DFT results

When La6Rh5 (P-31m) (ion: Rh, by: vacancy, directions: 1) is calculated with r2SCAN (on a learned potential's structures, which DFT didn't relax again where its forces were small, with any size correction from that potential's own relaxations), the E_m(V_Rh) along the lowest-barrier path is 0.55 eV.